Simulation summary

| compound | symmetry | system | theory | remark | substitutional energy [eV] |
|---|---|---|---|---|---|
| monoclinic Zn2SiF8 | #12 | S_F (2-fold site), 1 in 24 | SevenNet-l3i5 (machine-learned potential) | - | 5.2 |
| ZrSn3S4Se4 | C2/m | I substituting for S (next to 2 Sn and 1 Zr), 1 in 8 | N12 | doubtful: it includes the strain energy of another functional's geometry | 0.0 |
| monoclinic Ag2InSe2S | #9 | Sn_In, 1 in 6 | SevenNet-l3i5 (machine-learned potential) | - | -0.2 |
| monoclinic Ga5AlP4As2 | #6 | Si_P (site 1 of 4), 1 in 8 | DFT (PBEsol) | - | 1.7 |